Computed values

Formula & Symmetry & Theory & Result \\
\hline
Cu3Ag & P4/nmm, #129 & r2SCAN & spin polarization of the current (negative for minority spin) 0.00 %; min. plasma freq. over all directions 8.38 eV; free-carrier plasma frequency along the direction where it is highest 8.73 eV; resistivity–MFP product 7.7 10⁻¹⁶ Ω m²; product of bulk resistivity and mean free path along the most favourable axis 7.3 10⁻¹⁶ Ω m²; resistivity times electron mean free path along the axis where the product is largest 8.6 10⁻¹⁶ Ω m² \\
ReOs6Ir & Pmm2, #25 & r2SCAN & mean atomic volume 14.1 A^3/atom \\